Compound	Space group	Case	Method	Remark	Result
W(110) surface with a 1/2 ML (2×1) oxygen overlayer in threefold sites	-	Mo atom (in F5Mo; bonded to 5 F, and to O of the surface) of reacted MoF6 (split into F5Mo (on O and W) and F (on W)), coverage 0.88 per nm²	r2SCAN on r2SCAN+rVV10 geometries	other products may be lower	Bader charge of Mo (ground state) 2.74 e; Bader charge of Mo (with the core hole, counting its charge) 2.32 e; adsorbate's gain of Bader electrons with the core hole (which overstates the charge transfer) 1.26
amorphous In-Ga-Zn-O (In:Ga:Zn = 10:1:1)	-	In atom (bonded to 5 O; 2.83 Å from the defect) at interstitial H (charge -1; as a hydroxyl; nearest metals In at 2.7 Å, In at 2.8 Å, In at 2.8 Å, In at 3.0 Å and In at 3.0 Å)	r²SCAN	such values missed their lab check, which had only other elements; a learned potential made the glass; metals trap two of the electrons, and in HSE06 such forms are almost never as stable as charge +1; includes a lasting rearrangement of the glass	quadrupole coupling C_Q of ¹¹⁵In 230 MHz; field-gradient asymmetry η 0.89
stibnite Sb2S3	Pnma	La on Sb's site, on the 4c site with 6 S neighbours at a mean 2.84 Å	r2SCAN+rVV10	-	Bader charge of the La atom (defect charge +2) 1.93 e; Bader charge of the La atom (defect charge 0) 1.93 e; Bader charge of the La atom (defect charge -2) 1.90 e
a-In-Ga-O (cation ratio In:Ga = 1:1)	-	O atom (bonded to 1 In and 2 Ga; 3.01 Å from the defect) at an O vacancy (charge 0; the missing O was bonded to 3 Ga; nearest metals Ga at 1.5 Å, Ga at 1.6 Å, Ga at 2.4 Å, In at 3.4 Å and Ga at 3.4 Å)	HSE06 on r2SCAN geometries	such values missed their lab check; a learned potential made the glass	quadrupole coupling C_Q of ¹⁷O 5.72 MHz
gaseous Sn(tBu)(NMe2)2	-	name: (tert-butyl)bis(dimethylamido)tin	binary-encounter-Bethe (BEB) theory on G0W0 levels//ωB97X-D3(BJ)	this method missed its lab check	peak total electron-impact ionization cross section 34.6 Å²
V_O carrying 2 extra H atoms near the amorphous Al2O3/orthorhombic Hf0.5Zr0.5O2(100) interface	-	0.0 Å into the amorphous Al2O3 from interface 1	r²SCAN	one site in one model; a lower structure may be missing; the passivant doesn't stay bonded at the defect; a nearby site is lower; a lower state of another sort isn't counted; its depth differs with its charge; not checked against measurements	binding energy (positive if bound) relative to 2 free H atoms (Fermi level at the VBM of orthorhombic Hf0.5Zr0.5O2) 8.97 eV
(10-10) surface of GaN, capped with one OH per top-layer Ga and one H per top-layer N, after uptake of 8.1 HCl per nm²	-	reaction HCl(g) → HCl(surface, split or whole), 0.99 nm² cell	r2SCAN+rVV10	not checked against measurements; a rebuilt layer, which a real surface needn't reach	mean reaction energy (from zero up to this coverage) -1.12 eV; mean reaction energy (from 6.1 per nm² up to this coverage) -1.13 eV
clean (100) facet of ZrN	-	ordered monolayer of the amine C18H39N (R-NH2 → RNH2*, R = octadecyl), 4.77 molecules per nm², 1 per cell	r2SCAN+rVV10 on rev-vdW-DF2 geometries	this kind of calculation missed its lab check; such changes were mostly too negative	change in work function on coating -1.36 eV
polar orthorhombic (Pca21) Hf0.5Zr0.5O2 with Y on 6.25% of the cation sites and H on 3.12% of the anion sites	-	stress-free, one quasi-random Hf15Zr15Y2O62H2 cell, uniform polarization reversal with the polar and spacer layers swapping roles	r²SCAN	not checked against measurements	energy of the reversed state relative to the start, with the dopants left in place 24.2 meV per formula unit; spontaneous polarization (half the charge switched along c) 48.8 μC/cm²
CH2CN adsorbed on HfN(100) exposing both Hf and N atoms	-	-	RPBE//rev-vdW-DF2	the same calculation in rev-vdW-DF2 missed its lab check	formation energy (against CH4(g), NH3(g) and H2(g)) 2.39 eV
aqueous half-reaction [Cu(H2P2O7)(H2O)5] + e⁻ ⇌ [Cu(H2P2O7)(H2O)2]⁻ + 3 H2O	-	ligand, in any protonation state: pyrophosphate	ωB97M-V/SMD//B3LYP-D4 with no outer waters and a literature proton hydration energy	this method missed its lab check; the method's mean absolute error on like measurements is 0.49 V	standard reduction potential vs SHE 0.46 V
HfZrO4	Pc	N on O's site next to N on O's site, polar orthorhombic phase, Hf and Zr in alternate (001) planes, charge +3, spin 1/2, on the O site with 2 Hf and 1 Zr at a mean 2.11 Å and the O site with 2 Hf and 2 Zr at a mean 2.19 Å, about C1 symmetry, nucleus: N with 1 N at 1.17 Å, 2 Hf at 2.26 to 2.70 Å and 1 Zr at 2.42 Å, part of the defect and with the most spin	DD-PBE0 on HSE06 geometries	-	isotropic ¹⁴N hyperfine coupling a 7.91 MHz; axial ¹⁴N hyperfine coupling b (A∥ = a + 2b) 24.7 MHz; quadrupole coupling eQVzz/h of ¹⁴N 3.61 MHz; net spin on the atom (in its Voronoi cell) 0.457 electrons
α-cristobalite SiO2(101) surface with 4.9 single silanol groups per nm²	-	those unreacted O-H bonds that were held in place (3 per cell) around the step O-HfBr3* + H2O → O-HfBr2(OH)* + HBr (earlier: HfBr4 binds at O-H and loses Br as HBr), 1.6 nm² cell	finite-field PBEsol	not checked against measurements; each bond is taken as a local mode	summed infrared intensity of their stretches (before the step, field normal to the surface) 171 km/mol
bare Rh(111) surface	-	ordered monolayer of the thiol C7H8S (R-SH → RS* + ½ H2, R = benzyl), 4.6 molecules per nm², 2 per cell	rev-vdW-DF2	not checked against measurements	reaction energy per molecule (from the uncoated surface and the gas, negative if favourable) -2.20 eV; reaction energy per area (from the uncoated surface and the gas, negative if favourable) -10.1 eV/nm²; work function of the uncoated surface 5.46 eV
alpha-Al2O3	-	niobium dopant on an aluminum site, charge -1, spin 3/2, about C3 symmetry, nucleus: Nb with 6 O at 2.11 to 2.16 Å, part of the defect and with the most spin	PBEsol on HSE06 geometries	-	net spin on the atom (in its Voronoi cell) 2.093 electrons
β-phase Si3N4 (0001) surface with areal densities of 6.0 NH2/nm² and 6.0 NH/nm²	-	band of the symmetric N-H stretch of weakly hydrogen-bonded NH2 bonded to Hf and Si (the lower in wavenumber of 2 such; one mode per cell) at the reacting site after the step N-HfCl2(NH2)* + NH3 → N-HfCl(NH2)2* + HCl (earlier: HfCl4 binds at N-H and loses Cl as HCl, then NH3 replaces the grafted group's Cl with NH2, releasing HCl), 1.5 nm² cell	r2SCAN+rVV10	the product may have lower forms	mean length of the stretching bonds 1.020 Å; Cartesian force constant between the bond's two atoms (along the bond) 38.5 eV/Å²; hydrogen-bond length from H to Cl 2.34 Å
a single Co adatom on Ru(0001) with a quarter monolayer of O	-	-	transition-state theory on RPBE with r2SCAN+rVV10's prefactor	not checked against measurements; functionals disagree on its spin; the added element's arrangement is assumed	rate per path of hopping in the easiest direction (25 °C) 2.3e+07 s⁻¹; rate per path of hopping in the easiest direction (100 °C) 2.3e+08 s⁻¹; rate per path of hopping in the easiest direction (250 °C) 3.1e+09 s⁻¹; rate per path of hopping in the easiest direction (400 °C) 1.3e+10 s⁻¹
reaction Ni(CH3N(CH3)CH2C(CH3)O)(dmap)* → Ni(dmap)* + CH3N(CH3)CH2C(CH3)O* on Ni(111)	-	dmap: 1-dimethylamino-2-propoxide	harmonic transition-state theory on rev-vdW-DF2	this method missed its lab check on barriers; no saddle was found on the path	log10 of the forward rate constant in s⁻¹ (200 °C) 7.5; log10 of the forward rate constant in s⁻¹ (300 °C) 8.7; log10 of the forward rate constant in s⁻¹ (400 °C) 9.6
clean rutile TiO2(110) slab	-	ordered monolayer of the alcohol C12H26O (R-OH → RO* + H*, R = dodecyl, H* on a surface anion)	optB88-vdW on rev-vdW-DF2 geometries	this kind of calculation missed its lab check; sensitive to the slab's thickness; at one density or more, not every molecule is bonded to the surface; at one density or more, protons moved, so the layer isn't quite the equation's product	packing density with the lowest energy per molecule (out of 2.61, 3.49 and 5.23) 3.49 molecules/nm²
clean Ta(110) surface	-	surface Ta atom (bonded to 10 Ta, and to C of the adsorbate; level with the adsorbate-free surface's top heavy atom; one of 3 alike) beside intact adsorbed aniline, coverage 0.81 per nm²	r2SCAN on r2SCAN+rVV10 geometries	-	Bader charge of Ta (ground state) 0.04 e; Bader charge of Ta (with the core hole, counting its charge) -0.66 e
NiAl	Pm-3m, #221	vacancy-mediated hafnium diffusion, starting from Hf on Ni's site and a vacancy of Ni, whose lowest pair has Hf moved to Al's site, rich limits set by the pure elements or spontaneous vacancies, ignoring other compounds	RPBE on r2SCAN geometries	the same calculation in r2SCAN missed its lab check; an upper bound; diffusion in real samples may be far faster	activation energy of diffusion with equilibrium vacancies (Ni-rich) 3.13 eV; activation energy of diffusion with equilibrium vacancies (Al-rich) 2.09 eV
substitutional Nb on the Ta site in amorphous TaC	-	mean over sites	r²SCAN	not checked against measurements; a learned potential made the glass; sites were chosen for an easy hop of the host's atom	binding energy to a neighbouring Ta vacancy (positive if they attract) -0.01 eV; barrier to hop into a neighbouring Ta vacancy 1.31 eV; activation energy of the vacancy hop relative to Ta's own (barrier difference less binding) -0.10 eV
TiAl3	I4/mmm, #139	vacancy-mediated chromium diffusion, starting from Cr on Al's site and a vacancy of Al, whose lowest pair has Cr moved to Ti's site	PBEsol on r2SCAN geometries	-	magnetic moment of Cr (at the transition state) 2.31 μB
Si(111), with one OH on each top Si atom, after replacing 7.8 OH per nm² by F	-	removal of one surface atom as SiF4(g), 1.15 nm² cell	r2SCAN+rVV10	not checked against measurements; an upper bound	removal energy (at the easiest site found, with any ligands taken from the surface) 4.76 eV
equilibrium [TaO(OH)4(H2O)]⁻ + C3H6O3 ⇌ [Ta(C3H4O3)(OH)4]⁻ + 2 H2O in aqueous solution	-	ligand, in any protonation state: L-lactate	ωB97M-V/C-PCM//B3LYP-D4 with no outer waters	not checked against measurements, and ωB97M-V/SMD's mean absolute error on binding constants is 9.3 log units	log10 of the equilibrium constant at 25 °C 13.9
hafnon (HfSiO4)	-	boron dopant on a silicon site neighboring a lanthanum dopant on a hafnium site, in its lowest form at each charge	HSE06	not checked against measurements	lowest principal value of the elastic dipole (positive if it expands the crystal) (charge 0) 15.3 eV; middle principal value of the elastic dipole (positive if it expands the crystal) (charge 0) 16.2 eV; highest principal value of the elastic dipole (positive if it expands the crystal) (charge 0) 24.5 eV
SiO2 on polar 4H-SiC surfaces	-	O atom (bonded to 2 Si at 1.60 to 1.70 Å with an angle of 155°; 3.1 Å from the defect's centre; 1.0 Å into the amorphous SiO2 from the interface at the Si face (0001) of 4H-SiC) at an O vacancy with added F (charge -1; 0.8 Å into the amorphous SiO2 from the interface at the Si face (0001) of 4H-SiC) in a stack	r2SCAN ΔSCF on HSE06 geometries	atoms' shifts narrowly missed their lab check; one small model of the interface; the passivant doesn't stay bonded at the defect	core-level O 1s binding-energy shift (relative to the mean line inside the amorphous SiO2 without the defect) -1.72 eV
Al(111) clean surface	-	reaction GaMe3 → GaMe2* + Me* (dissociative adsorption), 1.10 nm² cell	transition-state theory on rev-vdW-DF2//r2SCAN+rVV10	r2SCAN+rVV10 missed its lab check on barriers	log10 of the rate of crossing the barrier in s⁻¹ (from the gas at 1 Torr, per free site, 300 °C) 4.2; log10 of the rate of crossing the barrier in s⁻¹ (from the gas at 1 Torr, per free site, 400 °C) 3.7
SnSSe on SnSe2 with the Se plane at the interface (Se-Sn-S upward), AbC AbC stacking	-	sites lettered from the bottom, anions in capitals, strained to a common lattice	rev-vdW-DF2	not checked against measurements	electrostatic potential step (vacuum above minus below) -333.8 mV; interlayer shear mode of rigid layers 18.9 cm-1; interlayer breathing mode of rigid layers 27.6 cm-1
interstitial O in amorphous Ga-Zn-O with an Ga/Zn atomic ratio of 1/2	-	at a site where it rests at charge 0 as a peroxide ion, with O bonded to Ga at 1.97 Å, Zn at 2.29 Å, and O bonded to Zn at 2.05 Å, Ga at 2.11 Å, Zn at 2.21 Å	r²SCAN	a learned potential made the glass; not checked against measurements, and a related check on crystals missed; the RPA puts such levels lower in energy; one site in one model	transition level below conduction band (0/-2) 0.87 eV
Cu in place of Ni at the NiAl(110) / TaN(0001) (WC-type, Ta-terminated) coincidence interface	-	one solute atom per 1.51 nm², matched at 13:20 surface cells, rotated by 16.1°, TaN strained by 1.5% and -0.6%	r²SCAN	not checked against measurements; an idealized interface, with no sites tried inside the TaN; the host has moments that may be an artifact; the conductor would break within itself first	free-surface segregation energy from a substitutional site in bulk NiAl (negative if bound) (solute on the NiAl fracture surface) -0.38 eV
CoSi2	-	[11-2]-oriented open step edge on the (111) face, fluorite structure, unreconstructed, terrace ending in a whole Si-Co-Si layer, one layer high, from the vicinal (597) surface with terraces 13.2 Å wide, second lowest-energy edge termination in PBEsol at midway chemical potentials, whose least coordinated atom is Si with 5 neighbours, stoichiometric, for the Si atom with 5 neighbours within 2.76 Å	PBEsol	-	outward displacement from the bulk site (normal to the vicinal surface) -0.09 Å; mean change in its bond lengths from the bulk -2.0 %